We ran r2SCAN on TaN [P-6m2] (WC-type structure, in shear on (0001) along [1-100], other stresses relaxed) and found that its Ta-N bond length (most elongated bond of this type) under a shear strain of 0% is 2.226 angstrom, its Ta-N bond length (most elongated bond of this type) under a shear strain of 1.4% is 2.242 angstrom, its Ta-N bond length (most elongated bond of this type) under a shear strain of 3.5% is 2.267 angstrom, its Ta-N bond length (most elongated bond of this type) under a shear strain of 7% is 2.317 angstrom, its Ta-N bond length (most elongated bond of this type) under a shear strain of 10.5% is 2.379 angstrom and its Ta-N bond length (most elongated bond of this type) under a shear strain of 14% is 2.472 angstrom.